triclinic FeO3Zn (No. 2) by r2SCAN+SOC -> magnetocrystalline anisotropy constant 3.17 MJ/m³, MCA energy 1.0 meV per magnetic atom